DFT results

When cubic platinum(II) sulfide (space group F-43m) is calculated with DFT (LDA), the density of states within about 0.2 eV of the Fermi energy is 0.868 states/eV per atom, the mean Fermi velocity ⟨vF⟩ is 6.156 10⁵ m/s and the ΔE relative to P42/mmc is 453.6 meV per atom. We ran PET-OMAD-S (machine-learned potential) on monoclinic Sn5Ge6C (space group Pm) and found that its compression modulus is 56 GPa. We ran DFT-PBEsol on hexagonal Nb-Ru compound NbRu3 (space group P6_3/mmc) and found that its calculated band gap is 0.0 eV. In experiments on NbRu3 (phase not stated), the band gap is 0 eV (a metal, no gap). When Mg2Pd2TeSeO12 (space group C2) is calculated with MACE-MPA-0 (machine-learned potential), the compression modulus is 110 GPa. When tetragonal uranium cobalt germanide UCo2Ge2 (space group I4/mmm) (+2.4% biaxial strain in (001), no Poisson relaxation) is calculated with DFT-HSE06 (remark: doubtful), the ΔE vs. the undeformed cell is 4.948 meV per atom and the average in-plane normal stress (+ tensile, − compressive) is 1.699 GPa. When hexagonal Mo-Ru-Co compound MoRu3Co2 (space group P-6m2) is calculated with DFT-PBEsol, the magnetization M is 0.4 μ_B/atom. We ran DFT-r2SCAN on B20 chromium monogermanide (space group P2_13) (uniaxial strain ε = +0.75% along [111]) and found that its density of states within about 0.2 eV of the Fermi energy is 0.523 states/eV per atom, its spin polarization near the Fermi level is -45.32 % and its largest local spin magnetic moment μ_spin is 2.123 μ_B. We ran AM05 on hexagonal manganese mercury gallium carbide Mn4HgGaC2 (space group P-6m2) ((11-20)-layered antiferromagnetic order) and found that its density of states within about 0.4 eV of the Fermi energy is 0.828 states/eV per atom and its largest local spin magnetic moment μ_spin is 1.871 μ_B. We ran DFT-r2SCAN on ScVCr2O6 (space group R3) (remark: not the ground state) and found that its magnetization M is 0.8 μ_B/atom. We ran GW (G0W0 from r2SCAN) on trigonal H2Cd2O3 (space group P-3m1) and found that its calculated minimum direct band gap is 2.075 eV. When CoNi5In2 (space group I4/mmm) is calculated with HISS (remark: doubtful: the cell isn't fully relaxed), the compression modulus is 104 GPa. We ran EV93 on cubic Fe-Zn compound FeZn6 (space group Fm-3m) (+2% (111) biaxial strain) (remark: doubtful) and found that its largest local spin magnetic moment μ_spin is 1.674 μ_B.